DFT results

When monoclinic Cd8 Se7 Te1 [C2/m] is calculated with PET-OMAD-S (machine-learned potential) (remark: without LO-TO splitting), the ω_max(Γ) is 158 cm-1.